With r2SCAN meta-GGA, we obtain for Mn at the bcc Mo Σ3(110) twist grain boundary (Mo substitutional site, 1.2 Å off the boundary plane, 1 solute/0.84 nm²) (remark: this method missed its lab check) a segregation energy relative to a substitutional site in bulk Mo (negative = favorable segregation) of -0.06 eV.